Calculated properties

[r²SCAN] YTa₃O₉ (space group No. 26): volume = 13 Å³ per atom